Compound	Symmetry	Method	ΔEf [eV per atom]
CoCuSi2	Pmc21	PBEsol	-0.3